Mg3PtPd2Zn3 (space group P-62m, hexagonal), neutral vacant Mg site, supercell size: 27 atoms / HSE06 hybrid DFT / density of states within about 0.4 eV of the Fermi energy: 0.289 states/eV per atom
metallic rhodium (space group Fm-3m, cubic) / r2SCAN meta-GGA / density of states within about 0.4 eV of the Fermi energy: 1.335 states/eV per atom